Y2NiZnO6 [R-3], (11-20) surface, 10.9 Å film by r2SCAN+rVV10 -> surface energy 1.57 J/m2
CuFePd2, (100) thin film, approximately 8 Å in thickness, {110}-oriented in the parent tetragonal frame, nickel in place of the outermost copper by HISS (remark: doubtful: the cells may be in different spin or electronic states, so their differences needn't come from the stated change) -> density of states within about 0.2 eV of the Fermi level 0.212 states/eV per atom, spin polarisation near the Fermi level -2.41 %, largest spin moment on one atom 3.615 μB
AgAu7In2Sb2 [I4/mmm], P on the Sb site, 1 of 4 replaced by DFT (PBEsol) -> density of states within about 0.4 eV of the Fermi level 0.378 states/eV per atom
K4Sb2Zn [R-3m], (10-10) face, 8.6 Å thick film by DFT (PBEsol) -> electron affinity 1.92 eV
Br6CrCs2Li [P-3m1], (10-10) face, 6.4 Å thick film by PBEsol+DMFT -> largest lasting moment of a d shell in the paramagnet 3.163 μB, largest instantaneous moment of a d shell 3.332 μB
Ca2Rh4SbSn3 [P-4m2] by r2SCAN meta-GGA -> density of states within about 0.4 eV of the Fermi level 0.479 states/eV per atom
Co2HfSi2 [I4/mmm], Pt substituting for Co, 1 in 10 by DFT (PBEsol) -> substitution energy 0.07 eV
Ti2NbZn [I4/mmm], (100) surface, 3.9 Å film by r2SCAN+SOC -> surface energy 1.88 J/m2
Cu4AlGa3O8 [C2/m] by WC (remark: doubtful: it includes the strain energy of another functional's geometry) -> energy of mixing from CuAlO2 and CuGaO2 in the P63/mmc structure 5.967 meV/atom
Fe2MnNiPt2 [P4/mmm] by DFT (PBEsol) (remark: not the ground state) -> lattice constant a 2.685 Å, lattice constant c 10.71 Å, density 13.23 g/cm³, mean distance to the nearest neighbour 2.573 Å, shortest distance between two atoms 2.488 Å
I4O3W2 [P-1], Te on the I site (site 3 of 3), 1 of 16 replaced by r2SCAN+rVV10 (remark: doubtful: the moment doesn't fit the electron count, so bands are partly filled on this k-mesh) -> net spin moment of the cell 0.889 μB, largest spin moment on one atom 0.164 μB
GeRhTe3 [R-3] by rVV10 (remark: doubtful: it relaxed to a cell whose proportions differ from the given one's by over 8%) -> calculated band gap 0.00 eV
alpha-Ta2C [P-3m1], Cd substituting for Ta, 1 in 18 by HSE06 hybrid DFT -> density of states within about 0.4 eV of the Fermi level 0.201 states/eV per atom
copper germanium sulphide [Fdd2], (010) face, 16.7 Å thick film by mBEEF -> ionization energy 5.39 eV
Ca2Pd3Sb2 [C2/m] by HSE06 hybrid DFT -> density of states within about 0.2 eV of the Fermi level 0.332 states/eV per atom
CoFeMn2 [I4/mmm], (100) face, 3.4 Å thick film by DFT (PBEsol) (remark: doubtful) -> density of states within about 0.2 eV of the Fermi level 1.336 states/eV per atom, spin polarisation near the Fermi level -24.92 %, largest spin moment on one atom 3.423 μB